Calculated properties

Li2CeTmSe4 in P2/m by r2SCAN → formation energy from the elements -1.93 eV atom⁻¹
Au1 Ba1 Te3 V1 in P21/m by r2SCAN+rVV10 → plasma energy 1.48 eV, root-mean-square Fermi velocity 2.69 ×10⁵ m/s, figure of merit ρ_0λ 71.5 ×10⁻¹⁶ Ω m², lowest Drude plasma frequency 0.50 eV, maximum Drude plasma frequency 2.42 eV, resistivity–mean free path product along the best axis 28.8 ×10⁻¹⁶ Ω m²
RbCaScBr6 in P-31c by r2SCAN+rVV10 → electron effective mass m* 32.00 m₀
CrCoGe in P63/mmc by r2SCAN → unscreened Drude ħω_p 4.42 eV, smallest principal Drude plasma energy ħω_p 4.15 eV, lowest plasmon energy ħω_pl 20.52 eV, solar absorptance of an opaque sample 46 %, luminous transmittance of a 10 nm thick film 29 %, bandwidth of hyperbolic dispersion 0.00 eV
Rh5 Sc1 Ti4 in P4/mmm by r2SCAN → L* 72, redness (a*) 4, CIELAB b* -3, chroma in the CIE L*a*b* colour space 5
As1 La4 S3 in Pm-3m by r2SCAN+rVV10 → electronic density of states at the Fermi level N(E_F) 0.46 per eV per atom
La6 Pt1 S5 in C2/m by r2SCAN+rVV10 → ε″ (interband, 0.5 eV) 52, ε″ (interband, 0.75 eV) 45, ε″ (interband, 1 eV) 36, ε″ (interband, 1.25 eV) 20, ε″ (interband, 1.5 eV) 10, ε″ (interband, 2 eV) 3.3
La8 Ni1 Sn2 in C2/m by r2SCAN → stiffness coefficient c46 -0.9 GPa
C1 Hf1 Ti2 in Cmmm by r2SCAN → average Bader volume per Hf atom 19.9 Å³, average Bader volume per Ti atom 14.2 Å³, average Bader volume per C atom 14.2 Å³
Mn1 Se4 Sn1 Tl2 in I-42m, 119Sn Mössbauer spectrum by r2SCAN+rVV10 → δ(Sn) relative to CaSnO3 or SnO2 1.60 mm/s, Sn quadrupole splitting 0.22 mm/s, EFG V_zz (Sn) -2.69 ×10²¹ V/m², Sn-site field-gradient asymmetry parameter 0.01
As1 Pt1 Sm1 in P63/mmc by r2SCAN → plasma energy 2.64 eV, root-mean-square Fermi velocity 4.67 ×10⁵ m/s, figure of merit ρ_0λ 36.9 ×10⁻¹⁶ Ω m², lowest Drude plasma frequency 2.62 eV, maximum Drude plasma frequency 2.68 eV, resistivity–mean free path product along the best axis 27.8 ×10⁻¹⁶ Ω m²
MnIn2Ti2S6 in C2/m by r2SCAN → volume 21.6 Å³ per atom
Ta2Ru5As in Pbam by r2SCAN → EFG V_zz (Ta) -9.79 ×10²¹ V/m², Ta-site field-gradient asymmetry parameter 0.06, Ta quadrupolar coupling magnitude 750 MHz, highest NQR transition frequency for Ta 161 MHz, EFG V_zz (As) 10.7 ×10²¹ V/m², As-site field-gradient asymmetry parameter 0.57
Nb6 Ta1 W1 in Amm2 by r2SCAN → Re(ε) at 633 nm -1.5, imaginary part of the dielectric function at 633 nm 19
Al1 Ga1 Ni1 O4 in Imma by r2SCAN+U → conduction-band effective mass along a 0.32 m₀, electron effective mass along the c axis 0.35 m₀, m_e* along b 0.39 m₀
C10H7F2N3O in P-1 by r2SCAN+rVV10 → electron occupation of the 2p subshell per nitrogen atom 3.4, mean energy of the filled nitrogen 2p states measured from the valence band edge -3.77 eV, electron occupation of the 2p subshell per fluorine atom 5.3, mean energy of the filled fluorine 2p states measured from the valence band edge -5.66 eV